DFT results

- bare NiSi(010), in the setting Pnma, whose b is the shortest axis, surface Ni atom (bonded to 4 Si, and to C and Zn of the adsorbate; 0.2 Å above the adsorbate-free surface's top heavy atom) beside reacted ZnEt2 (split into C2H5Zn (on Ni and Si) and C2H5 (on Si)), coverage 0.44 per nm²: r2SCAN ΔSCF on r2SCAN+rVV10 geometries (remark: its lab check passed, but had no case like this; the thin slab distorts; the surface is metastable, as it has a lower form; other products may be lower) core-level Ni 2p3/2 binding-energy shift (relative to the substrate's own line) -0.82 eV, initial-state part of the Ni 2p3/2 shift (relative to the substrate's own line) -0.77 eV, final-state (screening) part of the Ni 2p3/2 shift (relative to the substrate's own line) -0.05 eV